DFT results

CoPd(10$\bar{1}$0) (R$\bar{3}$m), t$_{film}$ = 3.9 Å by DFT-PBE -> work function 4.69 eV
Ta2MoCN2(010) surface (#38), 13.6-Å-thick slab by DFT-PBEsol -> work function 4.44 eV
NiAs-type CrSb(11$\bar{2}$0), t$_{film}$ = 8.0 Å by DFT-PBEsol -> work function 4.53 eV
MoN$_{2}$Nb(11$\bar{2}$0) (P6$_{3}$/mmc), t$_{film}$ = 5.8 Å by DFT-PBE -> work function 3.73 eV
NiCu6 (C2/m), (100) surface, 4.2 Å film by MS2 -> work function 4.77 eV
AlZr(11$\bar{2}$0) (P$\bar{6}$m2), t$_{film}$ = 6.1 Å by DFT-PBE -> work function 3.09 eV
ordered Mg$_{0.25}$Cd$_{0.75}$O(010) (Amm2), t$_{film}$ = 4.3 Å by DFT (LDA) -> work function 5.51 eV
NiPtSi$_{2}$(010) (Pmc2$_{1}$), t$_{film}$ = 17.4 Å by DFT-PBE -> work function 4.68 eV
ordered PdGe$_{0.5}$Si$_{0.5}$(100) (Pmn2$_{1}$), t$_{film}$ = 7.0 Å by DFT-PBE -> work function 4.41 eV
As$_{2}$Hf$_{3}$S$_{3}$(10$\bar{1}$0) (P$\bar{6}$2m), t$_{film}$ = 18.5 Å by DFT-r2SCAN -> work function 4.39 eV
BBeZr(11$\bar{2}$0) (P$\bar{6}$m2), t$_{film}$ = 6.8 Å by DFT-PBEsol -> work function 3.69 eV
LiO$_{2}$Ti(100) (I4$_{1}$/amd), t$_{film}$ = 4.1 Å by DFT-r2SCAN -> work function 1.65 eV
ordered Cd$_{0.5}$Zn$_{0.5}$O(010) (Pmn2$_{1}$), t$_{film}$ = 12.2 Å by DFT-PBEsol -> work function 5.57 eV
N$_{3}$Ti$_{2}$Zr(10$\bar{1}$0) (P$\bar{3}$m1), t$_{film}$ = 10.6 Å by DFT-r2SCAN -> work function 4.02 eV
MoNTa(100) (P4/nmm), t$_{film}$ = 7.7 Å by DFT-r2SCAN -> work function 3.96 eV
ordered Ta$_{0.5}$Nb$_{0.5}$Al$_{3}$(010) (C2/m), t$_{film}$ = 5.8 Å by DFT-PBE -> work function 4.40 eV